Task: estimate the GGA-PBEsol result for the band of the Si-O stretch of OH bonded to Hf and Si (mixed with the motion of the slab's own bonds; one mode per cell) at the reacting site after the step Hf-O-H* + HfCl4 → Hf-O-HfCl3* + HCl (earlier: HfCl4 binds at O-H and loses Cl as HCl, then H2O replaces the grafted group's Cl with OH, releasing HCl (three times)) on alpha-cristobalite SiO2 (101) surface carrying 4.9 × 10¹⁴ single silanols/cm² (cell area 1.6 nm²) (remark: the product may have lower forms).
Answer: mean bond length ⟨r⟩ of the stretching bonds 1.693 angstrom